- gas-phase reaction Co(C5Me5)2 → Co(C5Me5) + C5Me5: a collision-limit estimate on PBE0-D3(BJ) (remark: not checked against measurements; a ground state's spin is unsure) log10(k∞,max/s⁻¹) at 200 °C -19.4, log10(k∞,max/s⁻¹) at 300 °C -12.4, log10(k∞,max/s⁻¹) at 400 °C -7.4
- gas-phase dissociative ionization e⁻ + HfCl4(PMe3) → HfCl3(PMe3) + Cl⁺ + 2 e⁻: PBE0-D3(BJ)//ωB97X-D3(BJ) (remark: not checked against measurements) thermodynamic energy threshold E_thr at 0 K 17.99 eV
- nitrogen substituting for oxygen in amorphous indium gallium zinc oxide (In:Ga:Zn = 1:1:2), at an O site originally bonded to Zn at 1.97 Å, Zn at 2.07 Å, In at 2.13 Å, In at 2.29 Å: HISS (remark: a learned potential made the glass; not checked against measurements, and a related check on crystals missed; one site in one model) charge-state transition level (+/-) under the CBM 1.38 eV, charge-state transition level (+/-) referenced to the VBM 1.96 eV
- isolated P⁰–Bi⁰ atom pair, lowest electronic state found, head-on collision, by centre-of-mass energy: scalar-relativistic ωB97M-V (remark: not checked against measurements; lacks spin-orbit coupling, which matters here) turning-point distance for a collision energy of 1 eV 1.821 Å, turning-point distance for a collision energy of 3 eV 1.751 Å, turning-point distance for a collision energy of 10 eV 1.604 Å, turning-point distance for a collision energy of 30 eV 1.391 Å, turning-point distance for a collision energy of 100 eV 1.103 Å
- amorphous oxide with a metal composition of In:Ga:Zn = 1:3:2, Ga atom (neighbours O at 1.80, 1.84, 1.86 and 1.87 Å; nearest metal Zn at 2.92 Å; 2.35 Å from the defect) at interstitial H (charge +1; as a hydroxyl; nearest metals Ga at 2.3 Å, Zn at 2.7 Å, In at 2.7 Å, Ga at 2.9 Å and In at 2.9 Å): r²SCAN (remark: such values missed their lab check; a learned potential made the glass) ⁷¹Ga quadrupole coupling constant (C_Q) -17.0 MHz, η (EFG) 0.32
- hydroxylated monoclinic ZrO2(-111), with 4.5 bridging OH per nm², surface Zr atom (bonded to 6 O, and to Cl of the adsorbate; 1.5 Å below the adsorbate-free surface's top heavy atom) beside reacted SiMe3Cl (split into C3H9Si (on O) and Cl (on Zr)), coverage 0.75 per nm²: HSE06 ΔSCF on r²SCAN+rVV10 geometries (remark: its lab check passed, but had no case like this; other products may be lower; less sure for a transition metal in a compound) Zr 3d5/2 BE shift from the substrate signal -0.29 eV
- rupture of the Si–N linkage of Si(NH2)F2–NHSiH3 (a molecular model of silicon nitride) by HF and H3O⁺ acting together in water, 3 further explicit waters, etchant at 1 mol/L, its parts already together, associative path: r²SCAN-D4/SMD//B3LYP-D4 (remark: this method missed its lab check) G_rel of the 3rd intermediate (adduct, T = 25 °C, zero at isolated reactants) -51.9 kJ mol⁻¹, Gibbs energy of the fourth transition state relative to the separated reactants (Si-F forms and 2 H transfers, 25 °C) -27.4 kJ/mol, free energy of the adduct INT4 relative to the isolated reactants at 25 °C -98.7 kJ mol⁻¹, free energy of TS5 (Si-N bond breaking) at 25 °C with respect to the separated reactants -54.9 kJ mol⁻¹, free energy of the product complex with respect to the isolated reactants at 25 °C -107.8 kJ mol⁻¹
- interstitial O in amorphous In-Zn oxide (In:Zn = 1:3), at a site where it rests at charge 0 as a peroxide ion, with O bonded to Zn at 2.00 Å, Zn at 2.08 Å, Zn at 2.22 Å, and O bonded to Zn at 2.04 Å, In at 2.13 Å, Zn at 2.13 Å: r²SCAN (remark: a learned potential made the glass; not checked against measurements, and a related check on crystals missed; a single hole may be bound too weakly; one site in one model; a lower form of another sort isn't counted) correlation energy U including structural relaxation -0.17 eV
- alpha-Al2O3 (space group R-3c), Be on Al's site, in its lowest form at each charge: DD-r²SCAN (remark: the supercell may bias an open shell's anisotropy; not checked against measurements) P_min (q = 0), lowest principal value of the elastic dipole tensor P_ij (P > 0 for expansion) -2.2 eV, intermediate eigenvalue of the elastic dipole tensor in charge state 0 (positive for lattice expansion) -1.4 eV, highest principal component of the elastic dipole tensor, P_max (charge state 0, positive for expansion of the host) 6.1 eV
- amorphous oxide with a metal composition of In:Ga:Zn = 1:3:6, Zn atom (bonded to 4 O; 3.62 Å from the defect) (the lower in coupling of 2 such) at interstitial H (charge +1; as a hydroxyl; nearest metals Zn at 2.2 Å, Zn at 2.4 Å, Zn at 2.4 Å, Ga at 2.6 Å and Zn at 2.8 Å): LAK on r²SCAN geometries (remark: such values missed their lab check; a learned potential made the glass; includes a lasting rearrangement of the glass; the sign means little, as η is near 1) zinc-67 quadrupolar coupling C_Q 26.1 MHz
- copper (Cu) (space group Fm-3m), Se_Cu at the (111) intrinsic stacking fault: RPBE on r²SCAN geometries (remark: not checked against measurements) segregation energy at the site closest to the fault plane (negative = bound) -0.114 eV
- step in which adsorbed CH2CCC and adsorbed O react to give adsorbed CHCCC and adsorbed OH on Ru(0001): harmonic transition-state theory on RPBE//rev-vdW-DF2 log10(k_f/s⁻¹) at 200 °C, per site at unit coverages -4.4, log10(k_f/s⁻¹) at 300 °C, per site at unit coverages -1.3, log10(k_f/s⁻¹) at 400 °C, per site at unit coverages 1.0, log10 of the site-normalized backward rate constant in s⁻¹ at unit coverages, 300 °C 3.5
- copper dialuminide (CuAl2) (space group I4/mcm), solute Si atoms, rich limits set by the pure elements or spontaneous vacancies, ignoring other compounds: r²SCAN (remark: this method missed its lab check; this route is in doubt) Q (V_Al mechanism, equilibrium, Cu-rich, from the most stable site) 1.85 eV, activation energy for Al-vacancy-mediated diffusion at equilibrium under Al-rich conditions, referenced to the most stable site 2.16 eV
- amorphous InGaZnO4, O atom (bonded to 1 In, 1 Ga and 2 Zn; to 1 In, 1 Ga and 1 Zn without the defect; 2.56 Å from the defect) at an O vacancy (charge +2; the missing O was bonded to 1 In and 3 Zn; nearest metals Zn at 2.0 Å, Zn at 2.1 Å, In at 2.3 Å, Zn at 2.6 Å and In at 3.2 Å): r²SCAN (remark: not checked against measurements; a learned potential made the glass; without the cell's charged background, about 0.2 eV higher per unit of positive charge; with the core hole its sign may differ) initial-state contribution to the O 1s binding energy shift from the average over O atoms in the defect-free film 0.85 eV, ΔE_B(O 1s, initial state) with respect to the same site in the defect-free cell 0.93 eV
- SiH2(NEt2)2 adsorbed on bare C54-TiSi2(001), coverage 0.64 per nm², intact: rev-vdW-DF2 (remark: partly dissociated, with a bond stretched by over 18%; the thin slab distorts; the surface is metastable, as it has a lower form) shortest bond from adsorbate N to surface Ti 2.19 Å
- hydroxylated m-HfO2(-111) slab with 2.3 singly coordinated and 2.3 bridge-bonded OH groups per nm² of surface, O atom (in C5MoO5; bonded to C, and to Hf of the surface; one of 2 alike) of the adsorbed product of the step Mo(CO)6 → Mo(CO)5* + CO, coverage 0.76 per nm²: PBEsol ΔSCF on r²SCAN+rVV10 geometries (remark: not checked against measurements; the product may have lower forms) core-level O 1s binding-energy shift (relative to O bonded to C in gaseous hexacarbonylmolybdenum) -1.40 eV